Task: estimate the WC result for monoclinic Ga4RbCs3S8 [C2] (remark: doubtful: it includes the strain energy of another functional's geometry).
Answer: CsGaS2–RbGaS2 mixing energy (C2/c endmembers as reference) 1.292 meV atom⁻¹